Simulation summary

r²SCAN run on Si vacancy near the interface of coherently strained Si0.75Ge0.25 on a Si(001) substrate, 3.4 Å into the Si from interface 1 (remark: one site in one model; one charge is only metastable; the same calculation in HSE06 missed its lab check) finished: transition level above valence band of Si0.75Ge0.25 (+2/+1) = -0.26 eV
PBEsol ΔSCF on r2SCAN+rVV10 geometries run on α-cristobalite SiO2(101) with 4.9 single silanols per nm², C atom (in a molecule with no bond to the surface; bonded to 3 H and C; one of 8 alike) of intact adsorbed Hf(NEt2)4, coverage 0.61 per nm² (remark: not checked against measurements; at best metastable, as a reacted form is lower) finished: core-level C 1s binding-energy shift (relative to C bonded to 3 H and C in gaseous Hf(NEt2)4) = 0.23 eV
LAK on r2SCAN geometries run on amorphous In-Ga-Zn oxide (In:Ga:Zn = 2:3:1), O atom (bonded to 2 In and 1 Ga; 2.76 Å from the defect) at interstitial H (charge -1; as H on metal; nearest metals In at 2.0 Å, In at 2.0 Å, Ga at 2.6 Å, Zn at 3.2 Å and In at 3.3 Å) (remark: such values missed their lab check; a learned potential made the glass; usually not the lowest form at this charge) finished: quadrupole coupling C_Q of ¹⁷O = 2.56 MHz
HSE06 on r2SCAN geometries run on BP (F-43m) with a substitutional selenium concentration of 1.3×10²¹ cm⁻³ (3.12% of the phosphorus sublattice), periodic array of neutral dopants, at the undoped r2SCAN lattice, no spin-orbit coupling (remark: this method missed its lab check) finished: calculated change in the band gap (undoped host with as many electrons in jellium) = -0.033 eV, optical effective mass (undoped host with as many electrons in jellium) = 0.407 m_e, unscreened plasma energy (undoped host with as many electrons in jellium) = 2.13 eV
r2SCAN molecular dynamics run on (100) surface of aluminum, initially bare, with 6.3 oxygen atoms added per square nanometer, recoil ejection of O from the surface, kick along the outward normal to the O atom, which has 3 O-Al bonds to the surface and is outermost, 1.27 nm² cell at 0 K, one trajectory after a recoil of 11.14 eV finished: kinetic energy of the O along the normal (at 4.72 fs) = 9.98 eV, kinetic energy of the O along the normal (at 9.95 fs) = 7.27 eV, kinetic energy of the O along the normal (at 15.13 fs) = 4.95 eV, kinetic energy of the O along the normal (at 22.81 fs) = 3.18 eV, kinetic energy of the O along the normal (at 32.21 fs) = 2.23 eV, kinetic energy of the O along the normal (at 41.24 fs) = 1.76 eV
PBEsol ΔSCF on r2SCAN+rVV10 geometries run on hydroxylated bixbyite In2O3(111), with 3.4 bridging OH per nm², C atom (in C9H21O3Ti; bonded to 3 H and C; one of 6 alike) of the adsorbed product of the step O-H* + Ti(OiPr)4 → O-Ti(OiPr)3* + iPrOH, coverage 0.56 per nm² (remark: its lab check passed, but had no case like this; the product may have lower forms) finished: core-level C 1s binding energy (from the vacuum level of the adsorbate-free surface, calibrated to one measured line) = 289.35 eV
LAK on r2SCAN geometries run on amorphous In-Ga-Zn oxide (In:Ga:Zn = 2:1:2), O atom (bonded to 2 In and 2 Zn; 3.07 Å from the defect) at an O vacancy holding one H (charge -1; as H on metal; the missing O was bonded to 1 Ga and 3 Zn; nearest metals Zn at 1.7 Å, Ga at 2.1 Å, Zn at 2.5 Å, Zn at 2.8 Å and In at 2.8 Å) (remark: such values missed their lab check; a learned potential made the glass; it may ionize in a larger cell; metals trap two of the electrons, and in HSE06 such forms are almost never as stable as charge +1) finished: quadrupole coupling C_Q of ¹⁷O = 3.45 MHz
LC-ωPBE-D3(BJ)/SMD//B3LYP-D4 run on reaction of H3PO4 with WO2(OH)–OWO2OH (model compound for WO3) that cleaves the W–O linkage in aqueous solution, 1 further explicit water, etchant at 1 mol/L, a path on which the metal first binds the new group (remark: this method missed its lab check; the metal has fewer neighbors than in many solids, so may react far more easily than its film; the metal may hold too few waters; ωB97M-V's barriers on metals are below measured ones; forms with a further bridge, which can be much lower, were left out) finished: Gibbs energy barrier at 25 °C (largest rise from the reactants or any minimum reached first) = 38.3 kJ/mol, log10 of the Eyring rate per bond in s⁻¹ (25 °C, 1 mol/L of etchant) = 6.1
ωB97X-D3(BJ) run on homogeneous gas-phase protolytic reaction between GeH4 and H2O2 producing GeH3OOH and H2 finished: Ge-H distance (reacting bond in the first reactant) = 1.53 Å, Ge-H Mayer bond order (reacting bond in the first reactant) = 0.96, Hirshfeld charge on the Ge in the first reactant = 0.24 e, H-O distance (reacting bond in the second reactant) = 0.97 Å, H-O Mayer bond order (reacting bond in the second reactant) = 0.98
ωB97M-V/SMD//B3LYP-D4 run on the second transition state in the aqueous cleavage of the Ge-Si bond of Ge(OH)3-SiH3 (a cluster model of SiGe) by water (helped by NH3), 3 further explicit waters, etchant at 1 mol/L, associative path; at this point: Ge-Si breaks finished: Ge-Si Wiberg bond order (bond to the leaving group) = 0.10, intrinsic atomic orbital charge on the central Ge = 1.74 e, intrinsic atomic orbital charge on the leaving Si = -0.29 e
rev-vdW-DF2 on r2SCAN+rVV10 geometries run on Hf2Si2O5N2 (amorphous), reaction Hf-O + H2 → Hf-H + H-O of one molecule with one Hf-O bond, at one 2.33 Å bond picked as typical, with the attacked Hf bonded to 5 O and 2 N, and the leaving O to 1 Si and 2 Hf at angles of 87° and 108° to the bond (remark: barely checked against measurements; a learned potential made the glass; probably about 0.2 eV too low, to judge by coupled cluster on molecules; the search is unsure in glasses with a metal; includes the molecule's move from another atom, where it may react more easily; the attacked bond doesn't fully break) finished: activation barrier (from the molecule's lowest state beside the bond) = 1.30 eV
ωB97M-V/SMD//B3LYP-D4 run on aqueous Si(OH)3-Si(SiH3)2GeH3, before any attack on the bond shown by the dash finished: Si-Si Wiberg bond order (bond to the leaving group) = 0.88, intrinsic atomic orbital charge on the central Si = 1.59 e, intrinsic atomic orbital charge on the leaving Si = -0.25 e, HOMO energy = -9.617 eV, LUMO energy (may be a diffuse state) = 0.720 eV
r2SCAN ΔSCF on r2SCAN+rVV10 geometries run on bare C54-TiSi2(001), surface Ti atom (bonded to 8 Si, and to I and Ti of the adsorbate; level with the adsorbate-free surface's top heavy atom; one of 2 alike) beside intact adsorbed TiI4, coverage 0.64 per nm² (remark: its lab check passed, but had no case like this; the thin slab distorts; the surface is metastable, as it has a lower form; partly dissociated, with a bond stretched by over 18%; its calibration, in a metal, may not carry over) finished: core-level Ti 2p3/2 binding energy (from the Fermi level, calibrated to one measured line) = 453.91 eV
r²SCAN run on magnesium fluoride (MgF2) in P4_2/mnm, #136, rutile-type structure, in shear on (001) along [010], other stresses relaxed finished: lowest phonon frequency (over a small supercell's wavevectors without the translations, negative if imaginary, at 33.2% shear strain) = 3.39 THz
r2SCAN on r2SCAN+rVV10 geometries run on amorphous La2O3, reaction La-O + CH3OH → La-OCH3 + H-O of one molecule with one La-O bond, at one 2.36 Å bond picked for a low transition state, with the attacked La bonded to 6 O, and the leaving O to 4 La at angles of 98°, 102° and 103° to the bond (remark: the same calculation in r2SCAN+rVV10 missed its lab check on reaction energies; a learned potential made the glass; other bonds change too; the search is unsure in glasses with a metal; the molecule falls apart with no barrier; the attacked bond doesn't fully break) finished: reaction energy (from the free gas and the empty glass, negative if favourable) = -0.53 eV
HSE06 (relaxed in HSE06) run on substitutional N on the O site in amorphous In-Zn-O (In:Zn = 5:1), mean over sites (remark: a learned potential made the glass; not checked against measurements, and a related check on crystals missed) finished: effective correlation energy U = -0.14 eV
r2SCAN molecular dynamics run on initially clean Si(100)-p(2×2) (asymmetric dimers) with 5.1 HBr/nm² added, recoil ejection of H from the surface, kick along the outward normal to the H atom, which has 1 H-Si bond to the surface and lies 1.07 Å below the highest atom, 1.18 nm² cell at 0 K, one trajectory after a recoil of 3.932 eV finished: force pulling the H back (at 2.04 fs) = 2.69 eV/Å, force pulling the H back (at 4.53 fs) = 2.78 eV/Å, force pulling the H back (at 8.01 fs) = 1.30 eV/Å, force pulling the H back (at 14.46 fs) = 0.59 eV/Å, force pulling the H back (at 54.9 fs) = -0.18 eV/Å, force pulling the H back (at 72.96 fs) = -0.05 eV/Å
transition-state theory on RPBE with PBEsol's prefactor run on single zinc adatom at an A-type step, with its square microfacet, on Hf(0001) (remark: the same calculation in r2SCAN+rVV10 missed its lab check on barriers; the slab's magnetism may be an artefact; the prefactor is assumed, and may be tenfold off) finished: rate per path of descending the step by exchange (25 °C) = 0.0024 s⁻¹, rate per path of descending the step by exchange (100 °C) = 2.4 s⁻¹, rate per path of descending the step by exchange (250 °C) = 6400 s⁻¹, rate per path of descending the step by exchange (400 °C) = 510000 s⁻¹
r²SCAN run on amorphous oxide of In and Ga in the atomic ratio 2:1, Ga atom (bonded to 5 O; 3.36 Å from the defect) at an O vacancy holding one H (charge +1; as H on metal; the missing O was bonded to 2 In and 1 Ga; nearest metals Ga at 1.9 Å, In at 2.3 Å, In at 2.6 Å, In at 3.2 Å and In at 3.4 Å) (remark: not checked against measurements; a learned potential made the glass; without the cell's charged background, about 0.2 eV higher per unit of positive charge; with the core hole its sign may differ) finished: initial-state Ga 1s binding-energy shift (relative to its element's mean in the defect-free film) = -0.11 eV, initial-state Ga 1s binding-energy shift (relative to the same atom without the defect) = 0.04 eV
ωB97X-D3(BJ) run on gas-phase oxidative addition Ir(acac)(cod) + N2H4 → Ir(acac)(NH2)2(cod), acac: acetylacetonate, cod: 1,5-cyclooctadiene finished: reaction entropy at 298 K and 1 bar = -175.9 J/(mol K), zero-point contribution to the reaction enthalpy = 3.4 kJ/mol
r2SCAN with a full core hole run on amorphous oxide of Ga and Zn in the atomic ratio 2:1, O atom (neighbours Ga at 1.80 Å (which has 4 O), Ga at 1.83 Å (4 O)), defect-free, quenched sample 6, 1 eV broadening, energy scale calibrated to ZnO's measured peak (remark: such values missed their lab check; a learned potential made the glass) finished: onset of the O K-edge absorption (where the cross-section reaches 0.25 Mb) = 531.91 eV, centroid of the O K-edge absorption (over 528 to 548 eV) = 538.44 eV, peak energy of the O K-edge absorption (1st of 2 peaks) = 533.8 eV, peak energy of the O K-edge absorption (2nd of 2 peaks) = 536.9 eV
HSE run on rhombohedral LaAlO3 in R-3c, Ca on La's site next to N on O's site, in its lowest form at each charge (remark: rough, as the host's stress is far from linear; the supercell may bias an open shell's anisotropy; depends on the cell's size; its two charges lie on unlike sites or axes; it may have changed its form; not checked against measurements) finished: transition level above the valence band top at +1% strain under uniaxial stress along [100] in the most favourable orientation (+4/+3) = 0.682 eV
HSE06 on r2SCAN geometries run on amorphous oxide of Ga and Zn in the atomic ratio 1:5, Zn atom (bonded to 3 O; to 4 O without the defect; 1.61 Å from the defect) at an O vacancy (charge 0; the missing O was bonded to 4 Zn; nearest metals Zn at 1.6 Å, Zn at 1.7 Å, Zn at 1.7 Å, Zn at 2.0 Å and Zn at 3.1 Å) (remark: such values missed their lab check; a learned potential made the glass) finished: quadrupole coupling C_Q of ⁶⁷Zn = 29.2 MHz
r²SCAN run on P42/nmc tetragonal Hf0.25Zr0.75O2 containing 6.25% silicon on the metal sites, stress-free, one quasi-random Zr23Hf7Si2O64 cell (remark: the same calculation in r2SCAN+rVV10 missed its lab check; a more distorted form of the stress-free polar phase is lower) finished: energy relative to the polar Pca21 phase = -33.6 meV per formula unit